TASK predicts that a vacant O site near the amorphous HfO2/monolayer WS2 interface (interface 2, depth 6.1 Å into a-HfO2, 3 hafnium neighbors) (remark: one site in one model; one charge is only metastable; the same calculation in HSE06 missed its lab check) has a trap energy above the valence band of 1L WS2, +1/0 transition of 2.73 eV.